Calculated properties

Within DFT (r2SCAN), CuPt-ordered InGaSb2 (R3m) (-1% uniaxial strain along [11-20]) (remark: doubtful: it includes the strain energy of another functional's geometry) is found to have an energy relative to the unstrained structure of 1.300 meV per atom.
FeRuBi2O6 (R3) (+3% uniaxial strain along [0001]) was studied in SevenNet-l3i5 (machine-learned potential), where its energy relative to the unstrained structure equals 2.241 meV per atom and its uniaxial stress σ (positive in tension) equals 1.891 GPa.